Calculated properties

crystal; space group; case; theory; remark; result
C (carbon); Fd-3m; Mg_{C}-V_{C} pair, charge +1, spin 3/2, about C2h symmetry, nucleus: Mg with 6 C at 2.09 to 2.10 Å, part of the defect, 2.1 Å from the atom with the most spin; r2SCAN on HSE06 geometries; "a state with opposed spins is lower; the ground state is unsure"; "quadrupole coupling eQVzz/h of ²⁵Mg -27.1 MHz; net spin on the atom (in its Voronoi cell) 0.141 electrons"
h-BN; P63/mmc; Mg on B's site next to Si on B's site, at the measured lattice, charge +1, spin 1/2, about C1 symmetry, nucleus: Mg with 4 N at 1.92 to 2.19 Å, part of the defect, 2.0 Å from the atom with the most spin; DD-PBE0 on HSE06 geometries; -; "quadrupole coupling eQVzz/h of ²⁵Mg 11.6 MHz; net spin on the atom (in its Voronoi cell) 0.003 electrons"
MgO; Fm-3m; B on Mg's site next to Sc on Mg's site, charge +1, spin 1/2, about Cs symmetry, nucleus: Mg with 6 O at 2.04 to 2.12 Å and 1 B at 2.53 Å, 2.53 Å from the atom with the most spin; HSE06 hybrid DFT; -; "quadrupole coupling eQVzz/h of ²⁵Mg -1.53 MHz; field-gradient asymmetry η 0.38; net spin on the atom (in its Voronoi cell) 0.006 electrons; net s spin on the atom (in its PAW sphere) 0.002 electrons"
anatase titanium dioxide; -; F_{O}-Mg_{Ti} pair, charge 0, spin 1/2, about C2v symmetry, nucleus: Mg with 5 O at 2.03 to 2.17 Å and 1 F at 2.08 Å, part of the defect, 2.17 Å from the atom with the most spin; PBEsol on HSE06 geometries; this charge is never the stable one; "quadrupole coupling eQVzz/h of ²⁵Mg 5.47 MHz; net spin on the atom (in its Voronoi cell) -0.001 electrons"